## Hf4AlCN4 in I4mm
MACE-MPA-0 (machine-learned potential) results
frequency of the lowest Γ-point optical mode (negative values denote imaginary frequencies): -194.3 cm^-1

## CmPt2 in Fd-3m, at 3 GPa
PBEsol results
frequency of the lowest Γ-point optical mode (negative values denote imaginary frequencies): 47.04 cm^-1

## Ta3W2 in C2/m
PET-OMat-S (machine-learned potential) results
frequency of the lowest Γ-point optical mode (negative values denote imaginary frequencies): 100.5 cm^-1

## CoNiAl2 in P2_1/m
PBEsol results
frequency of the lowest Γ-point optical mode (negative values denote imaginary frequencies): 115.7 cm^-1

## C6H18Si2Po in C2/c
rVV10 results
frequency of the lowest Γ-point optical mode (negative values denote imaginary frequencies): 25.87 cm^-1

## Cu2CdGeS3Se in Cm
PBEsol results
frequency of the lowest Γ-point optical mode (negative values denote imaginary frequencies): 54.24 cm^-1

## CaZnAs in C2/m
PBEsol+D3 results
frequency of the lowest Γ-point optical mode (negative values denote imaginary frequencies): 108.7 cm^-1

## SrPbHf2O6 in Imm2
PBEsol results
frequency of the lowest Γ-point optical mode (negative values denote imaginary frequencies): 39.37 cm^-1
strong optical absorption onset E_onset at 10 μm⁻¹: 3.873 eV
reflectivity R(λ = 589 nm): 17.96 %
index of refraction at 589 nm: 2.471
Im(ñ) at 589 nm: 0.000
index of refraction at 193 nm: 2.251

## Y2RuZnC in P4/mmm
HSE06 results
frequency of the lowest Γ-point optical mode (negative values denote imaginary frequencies): 48.84 cm^-1

## Y3Zn2In3 in P-62m
SevenNet-l3i5 (machine-learned potential) results
frequency of the lowest Γ-point optical mode (negative values denote imaginary frequencies): 58.70 cm^-1

## Mo3GaC2 in P6_3/mmc
PET-OMat-S (machine-learned potential) results
frequency of the lowest Γ-point optical mode (negative values denote imaginary frequencies): 56.26 cm^-1

## Sc2Fe2Al in Immm
PET-OMat-S (machine-learned potential) results
frequency of the lowest Γ-point optical mode (negative values denote imaginary frequencies): 170.9 cm^-1